Computed values

hexagonal Ni₆GeP₂ (P-62c, No. 190), hydrogen interstitial defect (Hᵢ) by LDA → E_bind (single H interstitial) -0.84 eV, V(host + one H atom) − V(host) 3.6 Å^3, net cell magnetic moment change ΔM for one added H atom 0.00 μ_B
orthorhombic Li₃AlAs₂ (Cmce, No. 64), hydrogen interstitial defect (Hᵢ) by r²SCAN → E_bind (single H interstitial) -1.69 eV, V(host + one H atom) − V(host) 4.5 Å^3, net cell magnetic moment change ΔM for one added H atom 0.99 μ_B
tetragonal Sm₅Pt₂Pb (I4/mcm, No. 140), hydrogen interstitial defect (Hᵢ) by r²SCAN (remark: 4f moments left out) → E_bind (single H interstitial) 1.12 eV, V(host + one H atom) − V(host) 1.4 Å^3, net cell magnetic moment change ΔM for one added H atom -1.1 μ_B
rhombohedral Zr₂Cu₂Zn₁₅ (R-3m, No. 166), hydrogen interstitial defect (Hᵢ) by r²SCAN → E_bind (single H interstitial) -0.26 eV, V(host + one H atom) − V(host) 1.7 Å^3, net cell magnetic moment change ΔM for one added H atom 0.00 μ_B
rhombohedral Sc₅Hf₃N₈ (R-3m, No. 166), hydrogen interstitial defect (Hᵢ) by r²SCAN → E_bind (single H interstitial) -1.55 eV, V(host + one H atom) − V(host) 3.8 Å^3, net cell magnetic moment change ΔM for one added H atom 0.00 μ_B
trigonal NiCu₂Al₃ (P-3m1, No. 164), hydrogen interstitial defect (Hᵢ) by r²SCAN (remark: sensitive to the k-mesh) → E_bind (single H interstitial) -1.22 eV
orthorhombic Ti₅N₆ (Cmcm, No. 63), hydrogen interstitial defect (Hᵢ) by r²SCAN → E_bind (single H interstitial) -0.51 eV, V(host + one H atom) − V(host) 2.4 Å^3, net cell magnetic moment change ΔM for one added H atom 0.00 μ_B
tetragonal FeRh (P4/nmm, No. 129), hydrogen interstitial defect (Hᵢ) by r²SCAN → E_bind (single H interstitial) -0.18 eV, V(host + one H atom) − V(host) 3.1 Å^3, net cell magnetic moment change ΔM for one added H atom -0.22 μ_B, net moment loss −ΔM on addition of one H atom 0.22 μ_B
Sc6Nb21C26 (Fm-3m), interstitial H by r²SCAN → E_bind (single H interstitial) 1.08 eV, V(host + one H atom) − V(host) 0.1 Å^3, net cell magnetic moment change ΔM for one added H atom 0.00 μ_B
M'-YTaO4 (P2/c), interstitial H by r²SCAN → E_bind (single H interstitial) -2.25 eV, V(host + one H atom) − V(host) 5.8 Å^3, net cell magnetic moment change ΔM for one added H atom 1 μ_B
NiPtSi2 (Pmc21), interstitial H by r²SCAN (remark: in a cell of 16 atoms) → E_bind (single H interstitial) -1.29 eV, V(host + one H atom) − V(host) 4.4 Å^3
orthorhombic TaVAl₂B₈ (Pmma, No. 51), hydrogen interstitial defect (Hᵢ) by r²SCAN (remark: in a cell of 24 atoms) → E_bind (single H interstitial) -1.98 eV, V(host + one H atom) − V(host) 2.9 Å^3
cubic B₄AsP₃ (P-43m, No. 215), hydrogen interstitial defect (Hᵢ) by r2SCAN+rVV10 (remark: may include the filling of a band) → E_bind (single H interstitial) -2.35 eV
rhombohedral Ca₂YPt₂ (R-3, No. 148), hydrogen interstitial defect (Hᵢ) by r²SCAN → E_bind (single H interstitial) 0.75 eV, V(host + one H atom) − V(host) -5.1 Å^3, net cell magnetic moment change ΔM for one added H atom 0.00 μ_B
hexagonal Sc₂Co₃Al (P6₃/mmc, No. 194), hydrogen interstitial defect (Hᵢ) by r²SCAN (remark: in a cell of 12 atoms) → E_bind (single H interstitial) 0.15 eV, V(host + one H atom) − V(host) 3.1 Å^3
cubic Pt₄HgSn₇ (P-43m, No. 215), hydrogen interstitial defect (Hᵢ) by BEEF-vdW (remark: in a cell of 12 atoms) → E_bind (single H interstitial) -0.89 eV, V(host + one H atom) − V(host) 9.4 Å^3